ZrO2 (polar orthorhombic Pca2₁) doped with Mg on 3.12% of the cation sublattice and charge-balanced by vacancies on 1.56% of O sites, (111) film at +1% biaxial strain, one quasi-random Zr31MgO63 cell, uniform polarization reversal with oxygen crossing the cation planes, through Pbcm
functional: r²SCAN+rVV10
mean distance moved by the anions relative to the cations: 0.732 angstrom
path-averaged Z* per anion: -2.00 e

orthorhombic Pca2_1 HfO2 doped with Si on 6.25% of the cation sites, with uncompensated vacancies on 1.56% of the O sites, stress-free, one quasi-random Hf30Si2O63 cell, uniform polarization reversal through the tetragonal structure
functional: r²SCAN+rVV10
remark: the tetragonal structure is distorted
mean distance moved by the anions relative to the cations: 0.484 angstrom
path-averaged Z* per anion: -1.91 e

o-HfO2 (Pca2₁, polar), (111) film at +3% biaxial strain, uniform polarization reversal with oxygen crossing the cation planes, through Pbcm
functional: r²SCAN+rVV10
mean distance moved by the anions relative to the cations: 0.779 angstrom
path-averaged Z* per anion: -2.05 e

Hf0.5Zr0.5O2 (polar orthorhombic Pca2₁) doped with Y on 6.25% of the cation sublattice and charge-balanced by vacancies on 1.56% of O sites, (001) film at +2% biaxial strain, one quasi-random Hf15Zr15Y2O63 cell, uniform polarization reversal with oxygen crossing the cation planes, through Pbcm
functional: r²SCAN+rVV10
mean distance moved by the anions relative to the cations: 0.734 angstrom
path-averaged Z* per anion: -2.08 e